Simulation summary

Crystal & Case & Theory & Remark & Result \\
\hline
the reaction IrCp(CO)2* → IrCp(CO)* + CO* on Ir(111) & - & r2SCAN+rVV10//rev-vdW-DF2 & this method puts whole depositions too far uphill & ΔE_r (each adsorbed species calculated separately) -0.42 eV \\
CH3C(CH)N* dissociation into CH3CN* and CH* on Mo(110) & - & rev-vdW-DF2 & not checked against measurements & ΔE_r (each adsorbed species calculated separately) -0.65 eV \\
reaction HI* + Br* → HBr* + I* on W(110) & - & rev-vdW-DF2 & not checked against measurements & ΔE_r (each adsorbed species calculated separately) 0.10 eV \\
bare (111) face of copper & reaction Ta(NMe2)5 → Ta(NMe2)4* + NMe2* (Ta(NMe2)5 = pentakis(dimethylamido)tantalum) at a full inhibitor layer of acetic acid (bound by AcOH → C2H3O2* + ½ H2; 6.7 per nm²), 1.48 nm² cell & r2SCAN+rVV10 & not checked against measurements; a product has no bond to the surface, and might desorb; a surface atom is drawn up, over an unknown barrier; the inhibitors move aside, over an unknown barrier & reaction energy to the adsorbed products, relative to the separated reactants 2.08 eV \\
decomposition of adsorbed HCO to adsorbed CH and adsorbed O on the silicon-terminated (10-11) face of hexagonal MoSi2 & - & optB88-vdW//rev-vdW-DF2 & not checked against measurements & ΔE_r (each adsorbed species calculated separately) -0.96 eV \\
reaction Zn(C2H5)(acac)* → Zn(acac)* + C2H5* on Ru(0001) & acac: acetylacetonate & r2SCAN+rVV10//rev-vdW-DF2 & this method puts whole depositions too far uphill & ΔE_r (each adsorbed species calculated separately) -0.36 eV \\
disordered RuO2/Ru(0001) with 3.8 OH nm⁻², a stand-in for ruthenium's native oxide & reaction AcOH → OAc* + H* (by O-H scission; AcOH = acetic acid), 1.57 nm² cell & RPBE//r2SCAN+rVV10 & not checked against measurements; its electronic state is in doubt; one patch of a glass that a learned potential made & reaction energy to the adsorbed products, relative to the separated reactants -0.06 eV \\
hydroxylated monoclinic ZrO2(-111), with 4.5 bridging OH per nm² & reaction SiMe3(NMe2) → SiMe3* + NMe2* (SiMe3(NMe2) = (dimethylamino)trimethylsilane), 1.33 nm² cell & ωB97M-V//r2SCAN+rVV10 & not checked against measurements & annealed-surface reaction energy, separated reactants to adsorbed products -0.90 eV \\
*Al(C2H5)I → *Al(C2H5) + *I on the Al/Sc-terminated Al3Sc(111) facet & - & rev-vdW-DF2 & this method puts whole depositions too far uphill & ΔE_r (each adsorbed species calculated separately) -0.12 eV \\
reaction Al(N(CH3)2)Cl* → Al(N(CH3)2)* + Cl* on Al-terminated θ-CuAl2(001) & - & r2SCAN+rVV10//rev-vdW-DF2 & this method puts whole depositions too far uphill & ΔE_r (each adsorbed species calculated separately) 0.64 eV \\
the reaction Al(C2H5)2(CH3)* → Al(C2H5)2* + CH3* on Al-terminated Al3Ti(110) & - & r2SCAN+rVV10//rev-vdW-DF2 & this method puts whole depositions too far uphill & ΔE_r (each adsorbed species calculated separately) 0.02 eV \\
reaction RhCp(CO)2* + H* → Rh(CO)2* + CpH* on Si-terminated MnP-type RhSi(011) (axes b < a < c) & - & rev-vdW-DF2 & this method puts whole depositions too far uphill & ΔE_r (each adsorbed species calculated separately) -1.43 eV \\